{"formula": "Pb2TaNbO7", "sg": "Amm2", "xc": "r2SCAN", "V/N [Å3/atom]": 14.1}
{"formula": "CoGa2Al6", "sg": "P-62m", "xc": "r2SCAN+rVV10", "density of states within about 0.2 eV of the Fermi energy [states/eV per atom]": 0.281}